Calculated properties

NdAsO4 (space group P6222) was studied in r2SCAN (remark: 4f moments left out), where its net magnetization equals 0.0 μB per atom. Within r2SCAN, PrPS (space group Pnma) is found to have an elongation of the Wulff shape of 1.51, an ECS flatness of 1.15, a Wulff area fraction of the main facet family of 36 %, a weighted surface energy of the Wulff shape of 0.68 J/m2 and an E_f of a 5 nm nanoparticle of -1.661 eV per atom. Within r2SCAN, Y3NiPd2Tl3 (space group P-62m) is found to have a net magnetization of 0.0 μB per atom. Hf in a dilute Rh–Hf alloy at 780 °C was studied in PBEsol, where its binding energy of a vacancy to the solute equals 0.128 eV, its solute–vacancy exchange barrier equals 1.03 eV and its solute relaxation volume Ω_rel equals 5.49 Å³.